Calculated properties

* BiFrCl14 (P1, No. 1): r2SCAN+rVV10 shifted to the HSE06 gap onset of direct absorption at 1 per μm 3.51 eV, calculated onset above band gap 0.04 eV, onset of direct absorption at 10 per μm 3.66 eV, direct absorption at 589 nm 0.00 per μm, efficiency of an ideal solar cell 0.5 μm thick by direct absorption 1.2 %